Calculated properties

1. hydrogen-terminated silicon (100)-(2×1) with one hydrogen atom at each end of every dimer, cell's unreacted Si-H bonds (7, held in place) around the step Si-H* + Si(nPr)(OMe)3 → Si-Si(nPr)(OMe)2* + MeOH, lateral cell size 1.2 nm²: PBEsol Born charges (remark: not checked against measurements; rough, from few k-points) summed infrared intensity of their stretches (before the step, field normal to the surface) 95 km/mol
2. alpha-cristobalite SiO2 (101) surface carrying 4.9 × 10¹⁴ single silanols/cm², cell's unreacted O-H bonds (4, held in place) around the step Hf-O-H* + SiCl4 → Hf-O-SiCl3* + HCl (earlier: HfCl4 binds at O-H and loses Cl as HCl, then H2O replaces the grafted group's Cl with OH, releasing HCl (three times)), lateral cell size 1.6 nm²: PBEsol Born charges (remark: not checked against measurements; rough, from few k-points) summed infrared intensity of their stretches (before the step, field normal to the surface) 33 km/mol
3. (110)-oriented germanium with hydrogen surface termination outside the reaction site, cell's unreacted Ge-H bonds (9, held in place) around the step SiH3* → SiH* + H2(g) (at two bonded surface atoms (Ge-SiH3 and Ge-H)), lateral cell size 1.4 nm²: PBEsol Born charges (remark: not checked against measurements; rough, from few k-points) summed infrared intensity of their stretches (before the step, field normal to the surface) 115 km/mol
4. hydroxylated MgO(111), with 13.1 bridging OH per nm², cell's unreacted O-H bonds (6, held in place) around the step O-H* + HfCl4 → O-HfCl3* + HCl, 0.9 nm² cell: PBEsol Born charges (remark: not checked against measurements; rough, from few k-points) summed infrared intensity of their stretches (before the step, field normal to the surface) 13 km/mol
5. a-Al2O3 (7.2 OH/nm²), cell's unreacted O-H bonds (7, held in place) around the step O-H* + SiMe3(NMe2) → O-SiMe3* + HNMe2, lateral cell size 1.1 nm²: PBEsol Born charges (remark: not checked against measurements; one small patch, and a learned potential made the glass; the product may have lower forms; rough, from few k-points) summed infrared intensity of their stretches (after the step, field normal to the surface) 211 km/mol
6. Si0.5Ge0.5(100)-(2×1):H (one H bonded to each dimer atom), cell's unreacted Ge-H bonds (2, held in place) around the step Si-H* + Hf(NMe2)4 → Si-Hf(NMe2)3* + HNMe2, lateral cell size 1.2 nm²: PBEsol Born charges (remark: not checked against measurements; one random arrangement of the alloy; the product may have lower forms; rough, from few k-points) summed infrared intensity of their stretches (after the step, field normal to the surface) 34 km/mol
7. diamond(111), with one H on each top C atom, cell's unreacted C-H bonds (12, held in place) around the step C-H* + SiMe3(NMe2) → C-SiMe3* + HNMe2, 0.9 nm² cell: PBEsol Born charges (remark: not checked against measurements; rough, from few k-points) summed infrared intensity of their stretches (before the step, field normal to the surface) 153 km/mol
8. hydroxylated (0001) face of wurtzite-phase ZnO with bridging OH at an areal density of 5.6 nm⁻², cell's unreacted O-H bonds (4, held in place) around the step O-H* + SiMe3(NMe2) → O-SiMe3* + HNMe2, lateral cell size 1.1 nm²: PBEsol Born charges (remark: not checked against measurements; the slab has an unscreened polarization field; rough, from few k-points) summed infrared intensity of their stretches (before the step, field normal to the surface) 8 km/mol
9. NH2/H-terminated AlN(10-10) (one NH2 on each surface Al, one H on each surface N), cell's unreacted N-H bonds (4, held in place) around the step N-H* + HfCl4 → N-HfCl3* + HCl, lateral cell size 0.9 nm²: PBEsol Born charges (remark: not checked against measurements; the product may have lower forms; rough, from few k-points) summed infrared intensity of their stretches (after the step, field normal to the surface) 80 km/mol
10. otherwise H-covered 3C-SiC(001)-2×1, cell's unreacted Si-H bonds (13, held in place) around the step C2H2(g) → C2H2* (at the two atoms of one dimer (bare Si and bare Si)), lateral cell size 1.5 nm²: PBEsol Born charges (remark: not checked against measurements; rough, from few k-points) summed infrared intensity of their stretches (before the step, field normal to the surface) 125 km/mol